CsNa₅Bi₂ intermetallic (P3m1, no. 156) by GGA-PBEsol => arithmetic mean of the Voigt and Reuss shear moduli 7.14 GPa, Young's modulus (Voigt–Reuss–Hill average) 18.01 GPa, elastic tensor component C11 31.82 GPa, elastic tensor component C12 11.82 GPa, elastic tensor component C13 4.87 GPa, elastic tensor component C33 15.87 GPa